r2SCAN+U gives tetragonal Ti2SrBaO6 (space group P4/mmm, tetragonal) a formation energy per atom of -3.43 eV atom⁻¹.